Q: What does r²SCAN+D4 give for a zinc-blende CdO(110) slab (9.1 Å thick layer)?
A: The electron affinity is 5.09 eV.

Q: What does PBE+D3(BJ) give for a trigonal Ga3SbAs2(11-20) slab (P3m1) (4.2 Å thick layer)?
A: The electron affinity is 3.68 eV.

Q: What does DFT-PBEsol give for the (010) surface of beta-PtI2 (P21/c) (17.0 Å film)?
A: The electron affinity is 5.02 eV.

Task: estimate the DFT-r2SCAN result for a freestanding sheet of 2H-WTe2 (layer count 2).
Answer: electron affinity 3.61 eV

Q: What does PBE+D3(BJ) give for a freestanding sheet of rhombohedral BiSbTe3 (R-3m) (layer count 2)?
A: The electron affinity is 4.33 eV.

Q: What does HSE06@PBE give for a freestanding sheet of tetragonal CaSnF2I2 (P4mm) (layer count 2) (remark: doubtful)?
A: The electron affinity is 3.39 eV.

Q: What does DFT-PBEsol give for an α-quartz SiO2(0001) slab (5.5 Å thick layer)?
A: The electron affinity is 4.77 eV.
Experimentally, SiO2 (phase not stated) has an electron affinity of 0.9 eV.

Q: What does DFT-PBEsol give for a monoclinic TaVO5(001) slab (P21/m) (12.4 Å thick layer)?
A: The electron affinity is 5.40 eV.

Q: What does r²SCAN+D3(BJ) give for a freestanding sheet of monoclinic WMoTe4 (Cm) (layer count 3) (remark: doubtful)?
A: The electron affinity is 3.89 eV.

Q: What does rev-vdW-DF2 give for a freestanding sheet of monoclinic Ge2SSe (Pm) (layer count 2) (remark: doubtful)?
A: The electron affinity is 3.76 eV.

Q: What does DFT (LDA) give for a cubic LiI(001) slab (Fm-3m) (5.9 Å thick layer)?
A: The electron affinity is 2.19 eV.
In experiments on LiI (Fm-3m), the electron affinity is 1.4 eV.

Q: What does rVV10 give for a thin (101)-oriented layer of RbInTe2 (approximately 8 Å thick, with Cs on the outermost Rb sites)?
A: The electron affinity is 3.21 eV.